| formula | space group | observed | theory | formation energy from the elements [eV atom⁻¹] |
|---|---|---|---|---|
| Ca3Ga2O6 | P21/c | - | HSE06 | -2.50 |
| Tl2Li2GeTe4 | Ibam | - | r²SCAN+rVV10 | -0.52 |
| Co4ZrHfB4 | P4/mmm | - | r²SCAN | -0.62 |
| Sm2ErGa2 | P4/mbm | - | r²SCAN | -0.62 |
| Sc4Te2Se | R-3m | - | r²SCAN | -1.18 |
| Bi2Ra3O8 | R-3m | - | r²SCAN | -1.86 |
| TlRbS4 | P1 | - | r²SCAN+rVV10 | -0.51 |
| ReP4 | P-1 | - | r²SCAN | -0.39 |
| Y5AuTe4 | P-1 | - | r²SCAN | -1.47 |
| Pb15MgZr16O48 | Imm2 | - | HSE06 | -2.56 |
| MgHf2Pt2 | P4/mbm | - | r²SCAN | -0.97 |
| Ra11Sb10 | Immm | - | r²SCAN+rVV10 | -1.13 |
| HfTi6N7 | R-3 | - | r²SCAN | -1.92 |
| Y5CS4 | I4/m | - | PBEsol | -1.86 |
| Ga3NiHf2 | Cm | - | r²SCAN | -0.57 |
| BiGdS3 | Pnma | - | r²SCAN | -1.35 |
| Zn2BaSi2O7 | Cmcm | - | r²SCAN | -2.68 |
| rutile SnO2 | P42/mnm | formation enthalpy = -577.6 kJ/mol (tetragonal, 298.15 K) | HSE06+D3 | -1.80 |
| Ni6InTe2 | I4mm | - | LDA | -0.17 |
| UFeSr2O6 | P21/c | - | r²SCAN+U | -3.08 |
| Hf2ThN4 | Pnma | - | r²SCAN | -1.87 |
| MnHfGe | P-62m | - | r²SCAN | -0.63 |
| Ga7Fe9O24 | P1 | - | r²SCAN+U | -1.89 |
| Zn8HfTi7F48 | R-3 | - | r²SCAN0 | -3.45 |